Computed values

HSE06 with spin–orbit coupling predicts that n-type carriers in Cs2Pb(NO3)2Cl2 (space group #141) has a S at carrier concentration 1e+18 cm⁻³ and T = 600 K of -552 uV/K, a S at carrier concentration 1e+19 cm⁻³ and T = 600 K of -354 uV/K, a S at carrier concentration 1e+20 cm⁻³ and T = 600 K of -154 uV/K and a S at carrier concentration 1e+21 cm⁻³ and T = 600 K of -29 uV/K.
HSE06 with spin–orbit coupling gives n-type carriers in ZrSiTe (space group #129) a S at carrier concentration 1e+20 cm⁻³ and T = 600 K of -9 uV/K and a S at carrier concentration 1e+21 cm⁻³ and T = 600 K of -4 uV/K.